First-principles data

Ni2Ru5Si4 (P3m1) | DFT (PBEsol) | calculated band-gap energy 0.00 eV
BAl4P4As (I-4) | DD-r²SCANH | calculated band-gap energy 2.13 eV